First-principles data

Within DFT (PBEsol), Si at the Ga position in TlSe-type InGaTe2 [I4/mcm] (1 in 8) is found to have a substitution energy of 1.01 eV.
Ge at the Hg position in copper mercury tin sulfide (Cu2HgSnS4) [I-42m] (1 in 4) was studied in DFT (PBEsol), where its computed gap between filled and empty levels equals 0.000 eV.
The (11-20) surface of CdZn3Se2Te2 [P3m1] (4.2 Å film) was studied in DFT (PBEsol), where its ionization potential equals 5.79 eV.
Within TM, the (100) face of InGa4As2Sb3 [I-4m2] (4.3 Å film) is found to have an ionization potential of 4.65 eV.
Within SevenNet-l3i5 (machine-learned potential), BaSrMg4Ti4O14 [Cm] is found to have a shear modulus (Hill average) of 59.01 GPa, a Young's modulus (Hill average) of 151.7 GPa, a highest zone-centre vibration of the computed cell of 758.4 cm⁻¹, an energy of mixing from SrMg2Ti2O7 and BaMg2Ti2O7 in the Cm structure of 0.160 meV/atom, a Poisson's ratio (Hill average) of 0.285 and a longitudinal speed of sound in a polycrystal of 6.762 km/s.
A two-dimensional crystal of HfTaSe2Te2 [Cm] (1 layer) was studied in optB86b-vdW, where its density of states within about 0.2 eV of the Fermi level equals 0.488 states/eV per atom.
Within TASK, scandium chromium oxide (Sc2CrO6) [I-42m] is found to have an onset of strong absorption (10 per μm) of 2.918 eV, a reflectance at 589 nm of 18.89 %, a refractive index at 589 nm of 2.538, an extinction coefficient at 589 nm of 0.000, a refractive index at 193 nm of 2.107 and an extinction coefficient at 193 nm of 0.858.
Pb at the Mo position in beta-MoGe2 [I4/mmm] (11.1% Pb) was studied in mBEEF, where its density of states within about 0.4 eV of the Fermi level equals 0.312 states/eV per atom.